Crystal; Space group; Case; Theory; Remark; Formation energy [eV]
Ta2NbN3; P-62c; neutral oxygen in an interstitial position, 36-atom cell, from the pure elements; DFT (PBEsol); -; -2.09
Zn4SSeTe2; P3m1; neutral sulfur-on-tellurium antisite (site 2 of 2), 32-atom cell, from the pure elements; DFT (PBE); -; -0.60
Bi2Sb2Se3Te3; P-1; neutral Bi-on-Te antisite (3-fold site), 30-atom cell, from the pure elements; BLYP+D3(BJ); doubtful: it includes the strain energy of another functional's geometry; 0.59
Sc3In2N5; R-3m; neutral scandium monovacancy (site 1 of 2), 30-atom cell, from the pure elements; DFT (PBEsol); doubtful: it includes the strain energy of another functional's geometry; 9.63
ThRu3B2; P6/mmm; neutral Th vacancy, 36-atom cell, from the pure elements; DFT (PBEsol); -; 3.28
GeSi2; P-1; neutral silicon monovacancy (site 3 of 4), 24-atom cell, Ge-rich; optB86b-vdW; doubtful: it includes the strain energy of another functional's geometry; 2.18
Fe7Co; I4/mmm; neutral iron monovacancy (site 1 of 3), under -2.4% of biaxial strain in the (001) plane, 32-atom cell, Co-rich; DFT (PBEsol); -; 2.15
Ge5Sn; P3m1; neutral Ge vacancy (site 3 of 5), 24-atom cell, Sn-rich; MACE-MPA-0 (machine-learned potential); -; 1.71
magnesium metavanadate; C2/m; neutral vanadium monovacancy, 27-atom cell, from the pure elements; DFT (PBEsol); doubtful: it includes the strain energy of another functional's geometry; 10.96
Zr3CN2; P-3m1; neutral nitrogen interstitial, 36-atom cell, from the pure elements; DFT (PBEsol); -; 2.23
SnSi7C8; F-43m; neutral carbon monovacancy (next to 3 Si and 1 Sn), 32-atom cell, from the pure elements; r2SCAN meta-GGA; doubtful: it includes the strain energy of another functional's geometry; 2.54
Zn5SSe3Te; Imm2; neutral selenium monovacancy (site 2 of 3), 30-atom cell, from the pure elements; PET-MAD-S 1.6 (machine-learned potential); -; 4.14
SnGe7; I-42m; neutral tin monovacancy, 32-atom cell, Sn-rich; DFT (PBEsol); -; 2.34
orthorhombic perovskite strontium hafnium oxide; Pnma; neutral hydrogen in an interstitial position, 40-atom cell, from the pure elements; DFT (PBE); doubtful: it includes the strain energy of another functional's geometry; 3.10
TaWMoN3; R3; neutral molybdenum monovacancy, 24-atom cell, from the pure elements; MS2; doubtful: it includes the strain energy of another functional's geometry; -1.28
Ti4ZnSiC2; P-6m2; neutral Ti vacancy (site 2 of 2), 32-atom cell, from the pure elements; RPBE; doubtful: it includes the strain energy of another functional's geometry; 4.58
ZrRuNiSi2; I-4m2; neutral nickel monovacancy, 25-atom cell, from the pure elements; PET-OMat-S (machine-learned potential); -; 2.04
Al2AsSb; P3m1; neutral aluminum-on-arsenic antisite (site 2 of 3), 48-atom cell, from the pure elements; r2SCAN meta-GGA; doubtful; 3.43
InGaPSb; P3m1; neutral oxygen in an interstitial position, 36-atom cell, from the pure elements; DFT (PBE); -; -2.37
WPCl; -; neutral tungsten-on-phosphorus antisite in a sheet, 36-atom cell, from the pure elements; DFT-LDA; doubtful: it includes the strain energy of another functional's geometry; 3.14
Ga4Te3Se; P3m1; neutral lithium in an interstitial position, under +2.25% of biaxial strain in the (0001) plane, 32-atom cell, from the pure elements; DFT (PBE); doubtful: it includes the strain energy of another functional's geometry; -0.34
In7AlN8; P-42m; neutral aluminum interstitial, 32-atom cell, from the pure elements; DFT (PBE); -; 2.03
Ta2CuAl; Pmmm; neutral oxygen in an interstitial position, 32-atom cell, from the pure elements; DFT (PBEsol); -; -1.99
GaAlPAs; R3m; neutral arsenic-on-aluminum antisite, 28-atom cell, from the pure elements; revTPSS; doubtful: it includes the strain energy of another functional's geometry; 2.69